| Formula | Symmetry | Case | Functional | Remark | Result |
|---|---|---|---|---|---|
| orthorhombic PtIrGe₂ | Pmn2₁, No. 31 | ε_biax = -0.8% in the (001) plane | PBEsol | - | density of states within about 0.2 eV of the Fermi energy 0.147 states/eV per atom; energy relative to the unstrained structure 2.070 meV/atom; direction-averaged in-plane stress σip (positive for tension) -2.524 GPa |
| HfVTiO6 | P3m1 | - | MACE-MPA-0 (machine-learned potential) | - | Hill shear modulus 76.32 GPa; Young's modulus E in the Hill approximation 207.4 GPa; c11 353.5 GPa; c12 173.5 GPa; c13 206.4 GPa; c33 320.4 GPa |
| Mg2GeSiO6 | R3 | +1% biaxial strain in the (0001) plane | rigid-ion Morse (force field) | - | mean atomic volume 9.7 Å³ per atom |
| rhombohedral SnPt₂Cr₂Sb | R3m, No. 160 | - | PBEsol | not the ground state | formation energy -0.08 eV/atom |
| rhombohedral Sn₃ZrS₈ | R3̄m, No. 166 | under biaxial strain of +1.5% in the (0001) plane, other dimensions fixed | r²SCAN | - | conduction-band effective mass 0.48 m₀ |
| trigonal ordered WTaS₁.₅Se₂.₅ | P3m1, No. 156 | - | PW91 | - | density of states within about 0.4 eV of the Fermi energy 0.360 states/eV per atom |
| tetragonal ordered HfSn₀.₅Si₀.₂₅Ge₀.₂₅O₄ | P4̄m2, No. 115 | uniaxial [100] strain of -3% | PBE | doubtful: the cells may differ in a second way, such as a distortion that only some of them made, so their differences needn't come from the stated change | calculated E_gap 2.95 eV |
| tetragonal InTlSSe | P4/mmm, No. 123 | - | PBEsol | doubtful: it includes the strain energy of another functional's geometry | formation energy -0.33 eV/atom |